compound	symmetry	method	result
LiPbVO5	C2/c	DFT-r2SCAN	shortest V–O distance 1.70 Å; shortest Li–O distance 1.88 Å; shortest Pb–O distance 2.06 Å
Rb2GeCl4F2	C2/m, #12	r2SCAN+rVV10	shortest Ge–F distance 1.80 Å; shortest Ge–Cl distance 2.30 Å; shortest Rb–F distance 2.94 Å
GaCoNd	Pnma, #62	DFT-r2SCAN	shortest Co–Ga distance 2.49 Å; shortest Nd–Co distance 2.92 Å
HfSbTe	Immm	r2SCAN+rVV10	nearest-neighbour Sb–Sb distance 2.80 Å; shortest Hf–Te distance 2.92 Å
AuLaCa2Ba	P4/mmm, #123	DFT-r2SCAN	shortest La–Au distance 2.92 Å; shortest Ca–Au distance 2.98 Å; shortest Ba–Ca distance 4.17 Å
Ba8RhPtAg2	P2/m	DFT-r2SCAN	shortest Ba–Rh distance 3.03 Å; shortest Ba–Pt distance 3.12 Å; shortest Ba–Ag distance 3.34 Å
SnGa2In3Ba5	P-6m2, #187	DFT-r2SCAN	shortest In–Ga distance 2.85 Å; shortest Ba–Ga distance 3.47 Å; shortest Ba–Sn distance 3.59 Å
Ba21Ge2O5	Fd-3m, #227	DFT-r2SCAN	shortest Ba–O distance 2.66 Å; shortest Ba–Ge distance 3.75 Å; nearest-neighbour Ba–Ba distance 3.76 Å